Simulation summary

amorphous Al2O3 film surface with an areal OH density of 7.2/nm², reaction C2H3O2* + H2 → AcOH + H* at a full inhibitor layer of acetic acid (bound by AcOH + OH* → C2H3O2* + H2O; 5.4 per nm²), simulation cell cross-section 1.11 nm² by r2SCAN+rVV10 (remark: one patch of a glass that a learned potential made; the reference surface relaxed to a lower form; the slab has a lower form) → H-O distance at the transition state (a bond that the reaction forms) 1.24 Å, H-Al distance at the transition state (a bond that the reaction forms) 1.73 Å, H-H distance at the transition state (a bond that the reaction breaks) 0.97 Å, O-Al distance at the transition state (a bond that the reaction breaks) 1.97 Å, lower bound on the transition state's imaginary frequency 533 cm-1, zero-point correction to the transition-state energy (relative to the separated reactants) 0.14 eV
methylated amorphous SiO2 (a model of SiOCH), with 2.8 Si-CH3 and 1.4 OH per nm², reaction Hacac → acac* + H* (by O-H scission, opening one of the surface's Si-O bonds; Hacac = acetylacetone (enol)), 1.45 nm² cell by r2SCAN+rVV10 (remark: one patch of a glass that a learned potential made; the slab may have a lower form) → H-O distance at the transition state (a bond that the reaction forms) 1.04 Å, O-Si distance at the transition state (a bond that the reaction forms) 1.71 Å, O-H distance at the transition state (a bond that the reaction breaks) 1.43 Å, O-Si distance at the transition state (a bond that the reaction breaks) 2.03 Å, lower bound on the transition state's imaginary frequency 60 cm-1
OH-terminated a-HfO2 (6.7 groups/nm²) following O–H* + Ru(C5H4C2H5)2(g) → O–Ru(C5H4C2H5)* + C5H5C2H5(g), reaction Ru(EtCp)* + H2 → RuH(EtCp)* + H* (with that H on an atom that held the fragment), simulation cell cross-section 1.19 nm² by r2SCAN+rVV10 (remark: one patch of a glass that a learned potential made; the reference surface relaxed to a lower form) → H-O distance at the transition state (a bond that the reaction forms) 1.20 Å, Ru-H distance at the transition state (a bond that the reaction forms) 1.73 Å, H-H distance at the transition state (a bond that the reaction breaks) 1.11 Å, lower bound on the transition state's imaginary frequency 786 cm-1